First-principles data

| compound | case | functional | shortest center-to-ligand Y-O distance [Å] | largest Y–O separation between centre and ligand [Å] | smallest oxygen–yttrium–oxygen angle [degrees] | maximum O-Y-O angle [degrees] |
|---|---|---|---|---|---|---|
| gaseous Y(OH)(OEt)2⁺ | doublet, cation of: diethoxo(hydroxo)yttrium | ωB97X-D3(BJ) | 1.960 | 2.330 | 104 | 119 |